DFT results

PBEsol gives a neutral Pt vacancy defect (Vac_Pt) in MoPt2 (Cmcm, #63) (36-atom cell, Pt-rich) a defect formation enthalpy ΔH_f of 2.49 eV.

MACE-MPA-0 (machine-learned potential) gives a neutral Ag vacancy (site 1 of 2) in Ba5Ag2Sn (Fmmm) (32-atom cell, from the pure elements) a defect formation enthalpy ΔH_f of 0.82 eV.